First-principles data

formula & symmetry & case & method & result \\
\hline
1T-TiTe$_{2}$ & P-3m1 & -1.6% equibiaxial strain in (0001) & rev-vdW-DF2 & density of electronic states g(E) within roughly 0.2 eV on either side of the Fermi level 0.503 states/eV per atom; average Fermi velocity 4.421 10⁵ m/s; strain energy E$_{s}$ 4.207 meV atom⁻¹; mean in-plane normal stress in the tension-positive convention -1.589 GPa \\
A15 IrMo$_{3}$ & - & - & r²SCAN & density of electronic states g(E) within roughly 0.2 eV on either side of the Fermi level 1.136 states/eV per atom \\